Computed values

compound; case; method; remark; isotropic component of the aluminum-27 hyperfine interaction [MHz]; axial part b of the aluminum-27 hyperfine interaction (A∥ = A_iso + 2b) [MHz]
alpha-aluminium oxide; pair made of Cl substituting for O and the Al vacancy (Cl_O–V_Al), charge +1, spin 1/2, about C1 symmetry, nucleus: Al with 6 O at 1.81 to 2.01 Å, 1.92 Å from the atom with the most spin; r2SCAN on HSE06 geometries; "the ground state is unsure; the isotropic part lacks core polarization"; -15.5; 0.70
w-aluminium nitride; P substituting for Al (P_Al), charge -3, spin 1/2, about C1 symmetry, nucleus: Al with 4 N at 1.86 to 1.96 Å and 1 P at 2.43 Å, 2.43 Å from the atom with the most spin; DD-PBE0 on HSE06 geometries; "this charge is never the stable one; the isotropic part lacks core polarization"; 29.7; 9.00